First-principles data

With HSE06@PBE, we obtain for B2NP in R3m, rhombohedral (+1% biaxial strain parallel to (0001)) a calculated smallest direct gap of 2.243 eV.
Experimentally, RuS2 (Pa-3) has a smallest direct gap of 1.85 eV. Calculations on pyrite-type ruthenium disulphide in Pa-3, cubic with HSE06@PBE yield a calculated smallest direct gap of 2.134 eV.
With GGA-PBE, we obtain for a freestanding sheet of germanium monoselenide (+2.25% uniaxial strain along the shortest lattice vector) a calculated smallest direct gap of 1.117 eV.
Calculations on Al2GaP2As in P3m1, trigonal with GW (G₀W₀@PBE) yield a calculated smallest direct gap of 2.204 eV.
Calculations on Ga3PAs2 in I-4m2, tetragonal with GGA-PBEsol yield a calculated smallest direct gap of 0.835 eV.
Calculations on Zr2SnHfO8 in I-42m (on the lattice of Zr2SnGeO8) with r2SCAN meta-GGA yield a calculated smallest direct gap of 4.657 eV.
Calculations on HgZnS2 in R3m (+1% biaxial strain in the (0001) plane) with HSE06@PBE yield a calculated smallest direct gap of 1.272 eV.
With GGA-PBE, we obtain for Al2InYO6 in R32, rhombohedral (in the LaYAl2O6 lattice) a calculated smallest direct gap of 1.995 eV.